In2TeS, sheet
functional: GGA-PBE
electron affinity (EA): 4.37 eV

Ge4SSe3, sheet
functional: revTPSS
electron affinity (EA): 3.26 eV

CuPt-ordered InAs0.5Sb0.5(11-20) surface, slab thickness = 4.5 Å
functional: PBEsol+D3
electron affinity (EA): 3.53 eV

rutile hafnium oxide(001) surface, slab thickness = 8.0 Å
functional: GGA-PBE
electron affinity (EA): 1.84 eV
expt.: HfO2 (phase not stated): electron affinity = 2.7 eV

monoclinic lutetium tantalate (LuTaO4) (Pc, monoclinic), (010) slab, slab thickness = 10.1 Å
functional: DFT-LDA
electron affinity (EA): 3.94 eV

tetragonal SnSi2Ge3(100) surface (I-4m2, tetragonal), slab thickness 6.1 Å, H-passivated
functional: GGA-PBE
electron affinity (EA): 3.49 eV

BAl2P2As (Imm2), (100) surface, 9.2 Å film
functional: GGA-PBE
electron affinity (EA): 4.54 eV

trigonal ordered In0.5Ga0.5As(11-20) surface (P3m1, trigonal), slab thickness = 6.2 Å
functional: GGA-PBEsol
electron affinity (EA): 4.45 eV

WMoS2O2, sheet
functional: PBEsol+U
electron affinity (EA): 4.37 eV

BiSbTe3, two-dimensional crystal, with +3% equibiaxial strain applied in the sheet plane
functional: r²SCAN
remark: doubtful
electron affinity (EA): 4.67 eV

rhombohedral InAl2BSb4(11-20) surface (R3m, rhombohedral), slab thickness = 4.2 Å
functional: GGA-PBE
electron affinity (EA): 3.71 eV

monoclinic In6Te2Se3S (Cm, monoclinic), two-dimensional crystal, 1 ML
functional: PBE+D3(BJ)
electron affinity (EA): 4.23 eV

ordered Ga0.5Al0.5N, (110)-cut slab, t_film ≈ 8 Å, surface ∥ parent {100}_cubic
functional: r²SCAN
electron affinity (EA): 2.98 eV

trigonal Al2CS(11-20) surface (P3m1, trigonal), slab thickness = 3.4 Å
functional: GGA-PBEsol
electron affinity (EA): 3.52 eV

anatase-type zirconia(110) surface, slab thickness = 7.1 Å
functional: GGA-PBE
electron affinity (EA): 2.49 eV
expt.: ZrO2 (phase not stated): electron affinity = 2.4 eV

monoclinic antimony phosphate (SbPO4) (P21/m, monoclinic), (010) slab, slab thickness = 10.9 Å
functional: PBE+D3
electron affinity (EA): 3.34 eV

marcasite iron disulfide(001) surface (Pnnm, orthorhombic), slab thickness = 6.8 Å
functional: HSE
remark: doubtful: the k-mesh, or the interpolation on it, may be too coarse
electron affinity (EA): 4.21 eV

beta-GaS (P63/mmc), sheet, 2 layers
functional: r2SCAN+D4
electron affinity (EA): 3.80 eV

GeC, sheet
functional: RPBE+D3
electron affinity (EA): 2.65 eV

Pt2SSe2Te (Cm), (010) surface, 3.8 Å film
functional: GGA-PBEsol
electron affinity (EA): 4.24 eV

titanium dioxide-II(010) surface (Pbcn, orthorhombic), slab thickness = 11.0 Å
functional: GGA-PBE
electron affinity (EA): 4.41 eV
expt.: TiO2 (rutile, P42/mnm): electron affinity = 4 eV

PbCl2-type thorium disulfide(001) surface (Pnma, orthorhombic), slab thickness = 4.3 Å
functional: PBE0
electron affinity (EA): 3.06 eV

B3 magnesium oxide(110) surface, slab thickness = 4.9 Å
functional: AM05
electron affinity (EA): 2.34 eV
expt.: MgO (Fm-3m): electron affinity = 1 eV

CuGaAsBr (R3m), (11-20) surface, 4.1 Å film
functional: GGA-PBE
electron affinity (EA): 3.49 eV